{"formula": "ferroelectric orthorhombic (Pca2_1) Hf0.5Zr0.5O2 with 1.56% uncompensated oxygen vacancies (per O site)", "case": "one Hf16Zr16O63 quasi-random supercell as a single-domain (001) film, equibiaxial strain of -2%, Voigt axes set with 1 on the long axis and 3 on the polarization vector counted from the fluorite structure", "xc": "r²SCAN+rVV10", "remark": "not checked against measurements", "elastic constant C11 [GPa]": 457, "elastic constant C22 [GPa]": 403, "elastic constant C33 [GPa]": 407, "elastic constant C23 [GPa]": 147, "elastic constant C13 [GPa]": 142, "elastic constant C12 [GPa]": 203}
{"formula": "calcium-doped HfO2 in the polar Pca2_1 phase, Ca on 3.12% of cation sites with compensating V_O on 1.56% of O sites", "case": "one Hf31CaO63 quasi-random supercell as a single-domain (111) film, equibiaxial strain of -2%, Voigt axes set with 1 on the long axis and 3 on the polarization vector counted from the fluorite structure", "xc": "PBEsol", "remark": "not checked against measurements", "elastic constant C11 [GPa]": 418, "elastic constant C22 [GPa]": 396, "elastic constant C33 [GPa]": 385, "elastic constant C23 [GPa]": 137, "elastic constant C13 [GPa]": 139, "elastic constant C12 [GPa]": 174}
{"formula": "polar orthorhombic (Pca21) ZrO2 with Zn on 3.12% of the cation sites and compensating vacancies on 1.56% of the O sites", "case": "(111) film at -2% biaxial strain, one quasi-random Zr31ZnO63 cell, single domain, axis 1 the long one and 3 along the polarization as counted from fluorite", "xc": "r2SCAN", "remark": "not checked against measurements", "elastic constant C11 [GPa]": 380, "elastic constant C22 [GPa]": 382, "elastic constant C33 [GPa]": 375, "elastic constant C23 [GPa]": 130, "elastic constant C13 [GPa]": 121, "elastic constant C12 [GPa]": 154}
{"formula": "wz-AlN with a cation-site Gd concentration of 8.33%", "case": "film orientation (0001), +2% biaxial strain, single quasi-random Al44Gd4N48 supercell, mono-domain", "xc": "r2SCAN", "remark": "not checked against measurements", "elastic constant C11 [GPa]": 324, "elastic constant C12 [GPa]": 112, "elastic constant C13 [GPa]": 107, "elastic constant C33 [GPa]": 290, "elastic constant C44 [GPa]": 115}
{"formula": "wz-Zn0.67Mg0.33O with Zr and compensating vacancies on 2.08% and 2.08% of the cation lattice sites, respectively", "case": "zero pressure, one Zn30Mg16ZrO48 SQS, single-domain state", "xc": "HSE06", "remark": "not checked against measurements", "elastic constant C11 [GPa]": 198, "elastic constant C12 [GPa]": 111, "elastic constant C13 [GPa]": 95, "elastic constant C33 [GPa]": 155, "elastic constant C44 [GPa]": 47}
{"formula": "samarium-doped Hf0.5Zr0.5O2 in the polar Pca2_1 phase, Sm on 12.5% of cation sites with compensating V_O on 3.12% of O sites", "case": "zero stress, single Hf14Zr14Sm4O62 SQS, single domain, axis 1 ∥ long axis, axis 3 ∥ P (fluorite reference)", "xc": "r2SCAN", "remark": "not checked against measurements; the polar phase is strongly distorted", "elastic constant C11 [GPa]": 307, "elastic constant C22 [GPa]": 400, "elastic constant C33 [GPa]": 380, "elastic constant C23 [GPa]": 133, "elastic constant C13 [GPa]": 89, "elastic constant C12 [GPa]": 119}
{"formula": "ZnO (wurtzite), Mg content 25% of all cation sites, adjacent basal planes filled in turn by Mg", "case": "Zn36Mg12O48 periodic cell, no epitaxial constraint, relaxed lattice, free of domain walls", "xc": "r²SCAN+rVV10", "remark": "not checked against measurements", "elastic constant C11 [GPa]": 210, "elastic constant C12 [GPa]": 127, "elastic constant C13 [GPa]": 111, "elastic constant C33 [GPa]": 203, "elastic constant C44 [GPa]": 41}
{"formula": "C-doped polar orthorhombic ZrO2 (Pca2₁) with C on 3.12% of cation sites", "case": "zero stress, single Zr31CO64 SQS, single domain, axis 1 ∥ long axis, axis 3 ∥ P (fluorite reference)", "xc": "r²SCAN+rVV10", "remark": "not checked against measurements", "elastic constant C11 [GPa]": 357, "elastic constant C22 [GPa]": 368, "elastic constant C33 [GPa]": 370, "elastic constant C23 [GPa]": 124, "elastic constant C13 [GPa]": 111, "elastic constant C12 [GPa]": 137}
{"formula": "barium-doped ZrO2 in the polar Pca2_1 phase, Ba on 3.12% of cation sites with compensating V_O on 1.56% of O sites", "case": "one Zr31BaO63 quasi-random supercell as a single-domain (111) film, equibiaxial strain of -2%, Voigt axes set with 1 on the long axis and 3 on the polarization vector counted from the fluorite structure", "xc": "r²SCAN+rVV10", "remark": "not checked against measurements", "elastic constant C11 [GPa]": 400, "elastic constant C22 [GPa]": 355, "elastic constant C33 [GPa]": 340, "elastic constant C23 [GPa]": 115, "elastic constant C13 [GPa]": 123, "elastic constant C12 [GPa]": 160}
{"formula": "wz-GaN with a cation-site Gd concentration of 33.3%", "case": "film orientation (0001), +1% biaxial strain, single quasi-random Ga32Gd16N48 supercell, mono-domain", "xc": "r2SCAN", "remark": "not checked against measurements", "elastic constant C11 [GPa]": 218, "elastic constant C12 [GPa]": 113, "elastic constant C13 [GPa]": 108, "elastic constant C33 [GPa]": 214, "elastic constant C44 [GPa]": 62}
{"formula": "GaN (wurtzite), Sc content 16.7% of all cation sites, adjacent basal planes filled in turn by Sc", "case": "Ga40Sc8N48 periodic cell, no epitaxial constraint, relaxed lattice, free of domain walls", "xc": "HSE06", "remark": "not checked against measurements", "elastic constant C11 [GPa]": 327, "elastic constant C12 [GPa]": 127, "elastic constant C13 [GPa]": 108, "elastic constant C33 [GPa]": 338, "elastic constant C44 [GPa]": 78}
{"formula": "wurtzite GaN with Be on 18.8% of the cation sites and compensating vacancies on 6.25% of the N sites", "case": "stress-free, one quasi-random Ga39Be9N45 cell, single domain", "xc": "r2SCAN", "remark": "not checked against measurements", "elastic constant C11 [GPa]": 313, "elastic constant C12 [GPa]": 118, "elastic constant C13 [GPa]": 89, "elastic constant C33 [GPa]": 347, "elastic constant C44 [GPa]": 84}
{"formula": "orthorhombic Pca2_1 Hf0.5Zr0.5O2 doped with Ge on 6.25% of the cation sites, with uncompensated vacancies on 1.56% of the O sites", "case": "zero stress, single Hf15Zr15Ge2O63 SQS, single domain, axis 1 ∥ long axis, axis 3 ∥ P (fluorite reference)", "xc": "LDA", "remark": "not checked against measurements", "elastic constant C11 [GPa]": 372, "elastic constant C22 [GPa]": 371, "elastic constant C33 [GPa]": 365, "elastic constant C23 [GPa]": 127, "elastic constant C13 [GPa]": 118, "elastic constant C12 [GPa]": 145}
{"formula": "AlN (wurtzite), Y content 8.33% of all cation sites, adjacent basal planes filled in turn by Y", "case": "Al44Y4N48 periodic cell, no epitaxial constraint, relaxed lattice, free of domain walls", "xc": "r2SCAN", "remark": "not checked against measurements", "elastic constant C11 [GPa]": 355, "elastic constant C12 [GPa]": 131, "elastic constant C13 [GPa]": 113, "elastic constant C33 [GPa]": 332, "elastic constant C44 [GPa]": 98}
{"formula": "wz-AlN with Si and compensating vacancies on 6.25% and 2.08% of the cation lattice sites, respectively", "case": "film orientation (0001), 0% biaxial strain, single quasi-random Al44Si3N48 supercell, mono-domain", "xc": "PBEsol", "remark": "not checked against measurements", "elastic constant C11 [GPa]": 367, "elastic constant C12 [GPa]": 131, "elastic constant C13 [GPa]": 103, "elastic constant C33 [GPa]": 343, "elastic constant C44 [GPa]": 108}
{"formula": "(Mg, Ti)-codoped w-AlN with Mg on 16.7% and Ti on 16.7% of cation sites", "case": "film orientation (0001), +3% biaxial strain, single quasi-random Al32Mg8Ti8N48 supercell, mono-domain", "xc": "r²SCAN+rVV10", "remark": "not checked against measurements", "elastic constant C11 [GPa]": 297, "elastic constant C12 [GPa]": 115, "elastic constant C13 [GPa]": 120, "elastic constant C33 [GPa]": 153, "elastic constant C44 [GPa]": 119}
{"formula": "wz-Al0.67Sc0.33N with a cation-site B concentration of 8.33%", "case": "film orientation (0001), +3% biaxial strain, single quasi-random Al28Sc16B4N48 supercell, mono-domain", "xc": "r²SCAN+rVV10", "remark": "not checked against measurements", "elastic constant C11 [GPa]": 278, "elastic constant C12 [GPa]": 131, "elastic constant C13 [GPa]": 123, "elastic constant C33 [GPa]": 144, "elastic constant C44 [GPa]": 120}
{"formula": "beryllium-doped ZrO2 in the polar Pca2_1 phase, Be on 3.12% of cation sites with compensating V_O on 1.56% of O sites", "case": "zero stress, single Zr31BeO63 SQS, single domain, axis 1 ∥ long axis, axis 3 ∥ P (fluorite reference)", "xc": "r2SCAN", "remark": "not checked against measurements", "elastic constant C11 [GPa]": 323, "elastic constant C22 [GPa]": 358, "elastic constant C33 [GPa]": 349, "elastic constant C23 [GPa]": 111, "elastic constant C13 [GPa]": 99, "elastic constant C12 [GPa]": 128}
{"formula": "(Mg, Ti)-codoped w-GaN with Mg on 4.17% and Ti on 4.17% of cation sites", "case": "zero pressure, one Ga44Mg2Ti2N48 SQS, single-domain state", "xc": "PBEsol", "remark": "not checked against measurements", "elastic constant C11 [GPa]": 328, "elastic constant C12 [GPa]": 128, "elastic constant C13 [GPa]": 97, "elastic constant C33 [GPa]": 354, "elastic constant C44 [GPa]": 86}
{"formula": "polar orthorhombic (Pca21) Hf0.5Zr0.5O2 with Sm on 18.8% of the cation sites and compensating vacancies on 4.69% of the O sites", "case": "stress-free, one quasi-random Hf13Zr13Sm6O61 cell, single domain, axis 1 the long one and 3 along the polarization as counted from fluorite", "xc": "r2SCAN", "remark": "not checked against measurements; the polar phase is strongly distorted; a more distorted form of the stress-free polar phase is lower", "elastic constant C11 [GPa]": 305, "elastic constant C22 [GPa]": 357, "elastic constant C33 [GPa]": 351, "elastic constant C23 [GPa]": 129, "elastic constant C13 [GPa]": 105, "elastic constant C12 [GPa]": 127}
{"formula": "noncentrosymmetric orthorhombic Pca2₁ polymorph of ZrO2", "case": "(011) film, equibiaxial strain -1%, single domain, long axis labelled 1, polarization axis labelled 3 with its sense taken from the fluorite parent", "xc": "LDA", "remark": "not checked against measurements", "elastic constant C11 [GPa]": 429, "elastic constant C22 [GPa]": 410, "elastic constant C33 [GPa]": 378, "elastic constant C23 [GPa]": 140, "elastic constant C13 [GPa]": 141, "elastic constant C12 [GPa]": 183}
{"formula": "wz-AlN with a cation-site Sc concentration of 33.3%", "case": "film orientation (0001), +2% biaxial strain, single quasi-random Al32Sc16N48 supercell, mono-domain", "xc": "r²SCAN+rVV10", "remark": "not checked against measurements", "elastic constant C11 [GPa]": 297, "elastic constant C12 [GPa]": 140, "elastic constant C13 [GPa]": 131, "elastic constant C33 [GPa]": 162, "elastic constant C44 [GPa]": 119}
{"formula": "wz-GaN with a cation-site Sc concentration of 29.2%", "case": "zero pressure, one Ga34Sc14N48 SQS, single-domain state", "xc": "r2SCAN", "remark": "not checked against measurements", "elastic constant C11 [GPa]": 292, "elastic constant C12 [GPa]": 137, "elastic constant C13 [GPa]": 119, "elastic constant C33 [GPa]": 257, "elastic constant C44 [GPa]": 79}
{"formula": "50% Zr-substituted polar orthorhombic HfO2 (Pca21) with layer-by-layer dopant filling of adjacent cation planes normal to a", "case": "zero stress, Hf16Zr16O64 supercell, single domain, axis 1 ∥ long axis, axis 3 ∥ P (fluorite reference)", "xc": "PBEsol", "remark": "not checked against measurements", "elastic constant C11 [GPa]": 382, "elastic constant C22 [GPa]": 388, "elastic constant C33 [GPa]": 376, "elastic constant C23 [GPa]": 128, "elastic constant C13 [GPa]": 116, "elastic constant C12 [GPa]": 151}
{"formula": "Ce-doped polar orthorhombic Hf0.5Zr0.5O2 (Pca2₁) with Ce on 6.25% of cation sites", "case": "one Hf15Zr15Ce2O64 quasi-random supercell as a single-domain (111) film, equibiaxial strain of 0%, Voigt axes set with 1 on the long axis and 3 on the polarization vector counted from the fluorite structure", "xc": "LDA", "remark": "not checked against measurements", "elastic constant C11 [GPa]": 401, "elastic constant C22 [GPa]": 400, "elastic constant C33 [GPa]": 383, "elastic constant C23 [GPa]": 140, "elastic constant C13 [GPa]": 133, "elastic constant C12 [GPa]": 167}
{"formula": "HfO2 (polar orthorhombic, Pca2_1) co-doped with La on 6.25% and Al on 6.25% of cation sites, with charge-compensating vacancies on 3.12% of the O sublattice", "case": "zero stress, single Hf28La2Al2O62 SQS, single domain, axis 1 ∥ long axis, axis 3 ∥ P (fluorite reference)", "xc": "HSE06", "remark": "not checked against measurements; the polar phase is strongly distorted", "elastic constant C11 [GPa]": 260, "elastic constant C22 [GPa]": 362, "elastic constant C33 [GPa]": 364, "elastic constant C23 [GPa]": 119, "elastic constant C13 [GPa]": 74, "elastic constant C12 [GPa]": 97}
{"formula": "wurtzite Al0.75Sc0.25N with La on 16.7% of the cation sites", "case": "(0001) film at -3% biaxial strain, one quasi-random Al28Sc12La8N48 cell, single domain", "xc": "PBEsol", "remark": "not checked against measurements", "elastic constant C11 [GPa]": 208, "elastic constant C12 [GPa]": 134, "elastic constant C13 [GPa]": 112, "elastic constant C33 [GPa]": 249, "elastic constant C44 [GPa]": 43}
{"formula": "oxygen-doped wurtzite AlN (6.25% of the anion sites) with 2.08% compensating cation vacancies", "case": "(0001) film at +3% biaxial strain, Al47N45O3 cell, single domain", "xc": "LDA", "remark": "not checked against measurements", "elastic constant C11 [GPa]": 329, "elastic constant C12 [GPa]": 99, "elastic constant C13 [GPa]": 110, "elastic constant C33 [GPa]": 257, "elastic constant C44 [GPa]": 122}
{"formula": "(Mg, Si)-codoped w-AlN with Mg on 16.7% and Si on 16.7% of cation sites", "case": "film orientation (0001), -3% biaxial strain, single quasi-random Al32Mg8Si8N48 supercell, mono-domain", "xc": "r²SCAN+rVV10", "remark": "not checked against measurements", "elastic constant C11 [GPa]": 432, "elastic constant C12 [GPa]": 178, "elastic constant C13 [GPa]": 110, "elastic constant C33 [GPa]": 429, "elastic constant C44 [GPa]": 100}
{"formula": "polar orthorhombic (space group No. 29, Pca2_1) HfO2 containing Mo on 12.5% of cation sites and compensating cation-site vacancies on 6.25% of cation sites", "case": "zero stress, single Hf26Mo4O64 SQS, single domain, axis 1 ∥ long axis, axis 3 ∥ P (fluorite reference)", "xc": "r²SCAN+rVV10", "remark": "not checked against measurements", "elastic constant C11 [GPa]": 223, "elastic constant C22 [GPa]": 315, "elastic constant C33 [GPa]": 324, "elastic constant C23 [GPa]": 98, "elastic constant C13 [GPa]": 54, "elastic constant C12 [GPa]": 87}
{"formula": "polar orthorhombic (Pca21) HfO2 with Be on 9.38% of the cation sites and compensating vacancies on 4.69% of the O sites", "case": "stress-free, one quasi-random Hf29Be3O61 cell, single domain, axis 1 the long one and 3 along the polarization as counted from fluorite", "xc": "r²SCAN+rVV10", "remark": "not checked against measurements; the polar phase is strongly distorted; a more distorted form of the stress-free polar phase is lower", "elastic constant C11 [GPa]": 338, "elastic constant C22 [GPa]": 376, "elastic constant C33 [GPa]": 376, "elastic constant C23 [GPa]": 121, "elastic constant C13 [GPa]": 113, "elastic constant C12 [GPa]": 124}
{"formula": "Ge-doped polar orthorhombic ZrO2 (Pca2₁) with Ge on 9.38% of cation sites", "case": "zero stress, single Zr29Ge3O64 SQS, single domain, axis 1 ∥ long axis, axis 3 ∥ P (fluorite reference)", "xc": "PBEsol", "remark": "not checked against measurements", "elastic constant C11 [GPa]": 283, "elastic constant C22 [GPa]": 362, "elastic constant C33 [GPa]": 374, "elastic constant C23 [GPa]": 136, "elastic constant C13 [GPa]": 101, "elastic constant C12 [GPa]": 118}